{"formula": "cubic Al4PN3", "sg": "#221", "xc": "LAK", "volume per atom [Å³/atom]": 10.4}
{"formula": "monoclinic YSc2In3N6", "sg": "#8", "xc": "PBEsol", "calculated widest DOS gap near the Fermi level E_F [eV]": 1.089, "calculated E_LUMO − E_HOMO [eV]": 1.089}
{"formula": "ScZr2N3", "case": "(10-10) film, ≈11-Å-thick layer, film plane {211} in the underlying cubic frame, outermost N exchanged for O", "xc": "PBEsol", "average nearest-neighbor distance [Å]": 2.166, "vertical distance between the top and bottom atoms [Å]": 9.848, "first-neighbor distance from a substitutional site to the film's host atoms [Å]": 2.011}
{"formula": "rhombohedral InGa6As7", "sg": "#146", "case": "neutral copper in an interstitial position, 28-site supercell, all Δμ = 0 relative to the elemental phases", "xc": "r²SCAN", "remark": "doubtful", "formation energy E_f [eV]": 2.23}
{"formula": "tetragonal Sr2TaO4", "sg": "#139", "xc": "MACE-MPA-0 (machine-learned potential)", "G_H [GPa]": 53.79, "VRH Young's modulus [GPa]": 141.5, "single-crystal elastic constant C11 [GPa]": 242.0, "single-crystal elastic constant C12 [GPa]": 65.52, "single-crystal elastic constant C13 [GPa]": 80.92, "single-crystal elastic constant C33 [GPa]": 208.9}
{"formula": "triclinic Mg4ZnIn5", "sg": "#2", "xc": "PBEsol", "formation energy from the elements [eV per atom]": -0.07}
{"formula": "trigonal CdMn2Br6", "sg": "#162", "case": "sheet, 1 ML", "xc": "BEEF-vdW", "largest local magnetic moment (spin contribution) [μ_B]": 4.455}
{"formula": "(100)-oriented tetragonal PuOCl surface", "sg": "#129", "case": "3.9 Å thick film", "xc": "PBEsol", "remark": "doubtful", "work function φ [eV]": 4.06}
{"formula": "antiperovskite Ca3GeN", "case": "silicon-on-germanium substitution, site fraction 1/8", "xc": "PBEsol", "energy of substitution [eV]": 0.52}
{"formula": "monoclinic Ga3SeS2", "sg": "#8", "xc": "PET-OMAD-S+D3(BJ) (machine-learned potential)", "volume per atom [Å³/atom]": 21.2}
{"formula": "Sr2InSbO6", "sg": "P21/c", "case": "Cl substituting for O (site 3 of 3), 1 in 24", "xc": "r²SCAN", "energy of substitution [eV]": 3.70}
{"formula": "CrB-type TaB", "case": "titanium-on-tantalum substitution, site fraction 1/14", "xc": "r²SCAN", "mean density of states in a window of roughly ±0.4 eV centred on E_F [states/eV per atom]": 0.185}